Computed values

When the Σ51 (551)[1-10] symmetric tilt grain boundary in fcc Au is calculated with r²SCAN + Landauer transport (remark: this method missed its lab check; a lower structure may exist), the AR is 0.153 fΩ m², the electron reflection coefficient R (mean) is 12.1 % and the Landauer conductance per unit cross-sectional area is 0.7895 ×10¹⁵ S/m².
We ran LAK + Landauer transport on the Σ27 (552)[1-10] symmetric tilt grain boundary in fcc Ir (remark: the same calculation in r2SCAN missed its lab check) and found that its AR is 0.686 fΩ m², its electron reflection coefficient R (mean) is 57.2 % and its Landauer conductance per unit cross-sectional area is 0.8334 ×10¹⁵ S/m².
When the (42-63) twin boundary in hcp Ru is calculated with LAK + Landauer transport (remark: the same calculation in r2SCAN missed its lab check), the AR is 0.785 fΩ m², the electron reflection coefficient R (mean) is 55.0 % and the Landauer conductance per unit cross-sectional area is 0.7013 ×10¹⁵ S/m².
When the fcc Cu(111) / Al3-terminated C15 Al2La(111) junction (listed from the bottom up, matched at 16:3 surface cells, strained by up to 0.8%, each crystal's close-packed rows turned from the last one's by 30°) is calculated with PBEsol + Landauer transport (remark: the same calculation in r2SCAN missed its lab check on sharp joins of pure metals; an idealized interface; a lower structure may exist), the AR is 1.71 fΩ m², the mean electron reflectance for upward incidence from the lower Cu is 72.2 %, the mean electron reflection probability for incidence from the upper Al2La is 33.5 % and the Landauer conductance per unit cross-sectional area is 0.3092 ×10¹⁵ S/m².
When the Σ51 (551)[1-10] symmetric tilt grain boundary in bcc W is calculated with PBEsol+SOC + Landauer transport (remark: the same calculation in r2SCAN missed its lab check), the AR is 1.28 fΩ m², the electron reflection coefficient R (mean) is 49.2 % and the Landauer conductance per unit cross-sectional area is 0.3859 ×10¹⁵ S/m².
We ran PBEsol+SOC + Landauer transport on the (10-14) twin boundary in WC-type WC (remark: the same calculation in r2SCAN missed its lab check on pure metals' clean boundaries) and found that its AR is 9.17 fΩ m², its electron reflection coefficient R (mean) is 69.0 % and its Landauer conductance per unit cross-sectional area is 0.07520 ×10¹⁵ S/m².
We ran LAK + Landauer transport on the interface joining the (111) face of fcc aluminum to the (110) face of CsCl-type NiAl (listed from the bottom up, matched at 10:6 surface cells, strained by up to 0.7%, each crystal's close-packed rows turned from the last one's by 19°) (remark: the same calculation in r2SCAN missed its lab check on sharp joins of pure metals; an idealized interface) and found that its AR is 0.636 fΩ m², its mean electron reflectance for upward incidence from the lower Al is 50.8 %, its mean electron reflection probability for incidence from the upper NiAl is 34.8 % and its Landauer conductance per unit cross-sectional area is 0.6730 ×10¹⁵ S/m².
We ran LAK + Landauer transport on 3.4 O atoms per nm² between two CsCl-type NiAl(110) crystals (listed from the bottom up, close-packed rows parallel) (remark: the same calculation in r2SCAN missed its lab check on sharp joins of pure metals; an idealized interface) and found that its AR is 0.935 fΩ m², its electron reflection coefficient R (mean) is 48.9 % and its Landauer conductance per unit cross-sectional area is 0.5231 ×10¹⁵ S/m².
We ran PBEsol + Landauer transport on the asymmetric 35.4° grain boundary (1 -4 1)/(-11 -4 5) (Σ27) in CsCl-type ScAl (remark: the same calculation in r2SCAN missed its lab check on pure metals' clean boundaries; a lower structure may exist; may depend on the cell's size) and found that its AR is 4.04 fΩ m², its electron reflection coefficient R (mean), (1 -4 1) side incidence is 60.4 %, its electron reflection coefficient R (mean), (-11 -4 5) side incidence is 60.6 % and its Landauer conductance per unit cross-sectional area is 0.1496 ×10¹⁵ S/m².
When the B20 CoSi(001) / about 10 Å of melt-quenched TiN / B20 CoSi(001) junction (the lowest in energy of 3 small samples, listed from the bottom up, close-packed rows parallel) is calculated with LDA + Landauer transport (remark: the same calculation in r2SCAN missed its lab check on sharp joins of pure metals; a learned potential made the glass; the film is partly ordered; sensitive to the cell, as the crystal has few channels; its magnetic state is unsure), the AR is 54.8 fΩ m², the electron reflection coefficient R (mean) is 81.0 % and the Landauer conductance per unit cross-sectional area is 0.01479 ×10¹⁵ S/m².
When the asymmetric 43.2° grain boundary (5 -8 4)/(-10 -2 1) (Σ35) in CsCl-type RhAl is calculated with r²SCAN + Landauer transport (remark: this method missed its lab check on pure metals' clean boundaries), the AR is 3.31 fΩ m², the electron reflection coefficient R (mean), (5 -8 4) side incidence is 57.8 %, the electron reflection coefficient R (mean), (-10 -2 1) side incidence is 61.1 % and the Landauer conductance per unit cross-sectional area is 0.1796 ×10¹⁵ S/m².
When the fcc Cu(111) junction with an B areal density of 3 × 10¹⁸ m⁻² between the two Cu leads (listed from the bottom up, close-packed rows parallel, the two leads aligned) is calculated with PBEsol + Landauer transport (remark: the same calculation in r2SCAN missed its lab check on sharp joins of pure metals; an idealized interface), the AR is 0.195 fΩ m², the electron reflection coefficient R (mean) is 17.8 % and the Landauer conductance per unit cross-sectional area is 0.9160 ×10¹⁵ S/m².
When the fcc Cu(111) / ~10 Å melt-quenched Ti2ON / fcc Cu(111) junction (mean of 3 small samples, listed from the bottom up, close-packed rows parallel, the two leads aligned) is calculated with r²SCAN + Landauer transport (remark: this method missed its lab check on sharp joins of pure metals; a learned potential made the glass), the AR is 4.43 fΩ m².
When the bcc Mo(110) / bcc W(110) junction (listed from the bottom up, strained by up to 0.3%, close-packed rows parallel) is calculated with PBEsol + Landauer transport (remark: the same calculation in r2SCAN missed its lab check; an idealized interface), the AR is 0.257 fΩ m², the mean electron reflectance for upward incidence from the lower Mo is 31.8 %, the mean electron reflection probability for incidence from the upper W is 9.86 % and the Landauer conductance per unit cross-sectional area is 0.8110 ×10¹⁵ S/m².
We ran PBEsol + Landauer transport on the D023 Al3Zr(114) / 7 atomic planes of N-terminated rock-salt TiN(111) / D023 Al3Zr(114) junction (listed from the bottom up, matched at 1:8:1 surface cells, strained by up to 3.6%, close-packed rows parallel, the two leads aligned) (remark: the same calculation in r2SCAN missed its lab check on sharp joins of pure metals; an idealized interface) and found that its AR is 3.68 fΩ m², its electron reflection coefficient R (mean) is 58.2 % and its Landauer conductance per unit cross-sectional area is 0.1581 ×10¹⁵ S/m².
We ran LAK + Landauer transport on the CSL Σ=3 asymmetric tilt boundary in fcc Rh, with (33-1) of one grain facing (1 1 13) of the other and a common [1-10] tilt axis (remark: the same calculation in r2SCAN missed its lab check) and found that its AR is 0.287 fΩ m², its electron reflection coefficient R (mean), (33-1) side incidence is 39.2 %, its electron reflection coefficient R (mean), (1 1 13) side incidence is 41.4 % and its Landauer conductance per unit cross-sectional area is 1.406 ×10¹⁵ S/m².
When the asymmetrical [110] tilt boundary (-6 6 7)∥(-7 7 5) (12.7° misorientation) in RuAl with the CsCl structure is calculated with LAK + Landauer transport (remark: the same calculation in r2SCAN missed its lab check on pure metals' clean boundaries; a form of nearly equal energy has another resistance; may not be converged), the AR is 0.733 fΩ m², the electron reflection coefficient R (mean), (-6 6 7) side incidence is 50.4 %, the electron reflection coefficient R (mean), (-7 7 5) side incidence is 50.3 % and the Landauer conductance per unit cross-sectional area is 0.6866 ×10¹⁵ S/m².
When the hcp Ru(0001) / fcc Ir(111) junction (the lowest in energy of 3 small samples, listed from the bottom up, strained by up to 0.3%, close-packed rows parallel, with about 50% of the atoms exchanged at random between the two interfacial planes) is calculated with PBEsol + Landauer transport (remark: the same calculation in r2SCAN missed its lab check on sharp joins of pure metals; the mixing is imposed, and needn't be stable), the AR is 0.314 fΩ m², the mean electron reflectance for upward incidence from the lower Ru is 31.7 %, the mean electron reflection probability for incidence from the upper Ir is 40.2 % and the Landauer conductance per unit cross-sectional area is 1.145 ×10¹⁵ S/m².
We ran r²SCAN + Landauer transport on the asymmetric 82° (-1 3 -2)/(-1 0 1) GB in C54-phase TiSi2 (with a the shortest axis and c the longest) (remark: this method missed its lab check on pure metals' clean boundaries; a lower structure may exist; a form of nearly equal energy has another resistance) and found that its AR is 2.01 fΩ m², its electron reflection coefficient R (mean), (-1 3 -2) side incidence is 55.6 %, its electron reflection coefficient R (mean), (-1 0 1) side incidence is 56.7 % and its Landauer conductance per unit cross-sectional area is 0.2795 ×10¹⁵ S/m².
We ran LAK + Landauer transport on the Σ3 (110)/(114)[1-10] asymmetric tilt grain boundary in fluorite CoSi2 (remark: the same calculation in r2SCAN missed its lab check on pure metals' clean boundaries; a lower structure may exist) and found that its AR is 1.78 fΩ m², its electron reflection coefficient R (mean), (110) side incidence is 58.5 %, its electron reflection coefficient R (mean), (114) side incidence is 58.4 % and its Landauer conductance per unit cross-sectional area is 0.3291 ×10¹⁵ S/m².
When the hcp Ru(0001) / C2/m Al8Mo3(010) junction (listed from the bottom up, matched at 14:1 surface cells, strained by up to 2.4%, each crystal's close-packed rows turned from the last one's by 9°) is calculated with r²SCAN + Landauer transport (remark: this method missed its lab check on sharp joins of pure metals; an idealized interface; sensitive to the cell, as the crystal has few channels; it has moments that may be an artifact), the AR is 60.5 fΩ m², the mean electron reflectance for upward incidence from the lower Ru is 99.3 %, the mean electron reflection probability for incidence from the upper Al8Mo3 is 51.4 % and the Landauer conductance per unit cross-sectional area is 0.01245 ×10¹⁵ S/m².
When the hcp Ru(0001)/MnP-type PdSi(010) interface (listed from the bottom up, matched at 16:3 surface cells, strained by up to 1.6%, each crystal's close-packed rows turned from the last one's by 9°) is calculated with PBEsol + Landauer transport (remark: the same calculation in r2SCAN missed its lab check on sharp joins of pure metals; an idealized interface; may not be converged; a lower structure may exist), the AR is 1.81 fΩ m², the mean electron reflectance for upward incidence from the lower Ru is 80.8 %, the mean electron reflection probability for incidence from the upper PdSi is 34.9 % and the Landauer conductance per unit cross-sectional area is 0.3193 ×10¹⁵ S/m².
We ran PBEsol + Landauer transport on the Σ19 (532)[-111] symmetric tilt grain boundary in bcc Mo (remark: the same calculation in r2SCAN missed its lab check) and found that its AR is 0.744 fΩ m², its electron reflection coefficient R (mean) is 48.0 % and its Landauer conductance per unit cross-sectional area is 0.6447 ×10¹⁵ S/m².
When the asymmetric 33.6° grain boundary (-2 -13 5)/(-3 -3 2) (Σ33) in CsCl-type OsAl is calculated with LAK + Landauer transport (remark: the same calculation in r2SCAN missed its lab check on pure metals' clean boundaries; a form of nearly equal energy has another resistance), the AR is 1.29 fΩ m², the electron reflection coefficient R (mean), (-2 -13 5) side incidence is 62.4 %, the electron reflection coefficient R (mean), (-3 -3 2) side incidence is 64.0 % and the Landauer conductance per unit cross-sectional area is 0.4894 ×10¹⁵ S/m².